DFT results

formula  functional  remark  result
Ti atom adsorbed on the surface of a freestanding 1T-ZrS2 monolayer  HSE  such sites, shapes and spins missed their lab check  Ti height above the top atomic layer in charge state +1 0.95 Å; Bader charge on Ti (q = +1) 1.37 e; total spin moment, charge state 0 2 μB; Ti–S bond length to the nearest neighbor (q = 0) 2.33 Å; Ti height above the top atomic layer in charge state 0 0.90 Å; Bader charge on Ti (q = 0) 1.34 e
an adatom of Ti on the Se face on free-standing monolayer MoSSe (Janus 2H)  HSE  the same atoms are lower as another defect; such sites, shapes and spins missed their lab check  Ti height above the top atomic layer in charge state +1 1.83 Å; Bader charge on Ti (q = +1) 1.00 e; total spin moment, charge state 0 4 μB; Ti–Se bond length to the nearest neighbor (q = 0) 2.49 Å; Ti height above the top atomic layer in charge state 0 1.63 Å; Bader charge on Ti (q = 0) 0.96 e
an adatom of Ti on free-standing monolayer 2H-WTe2  HSE  the same atoms are lower as another defect; such sites, shapes and spins missed their lab check  Ti height above the top atomic layer in charge state +1 1.90 Å; Bader charge on Ti (q = +1) 0.90 e; total spin moment, charge state 0 0.0 μB; Ti–Te bond length to the nearest neighbor (q = 0) 2.50 Å; Bader charge on Ti (q = 0) 1.25 e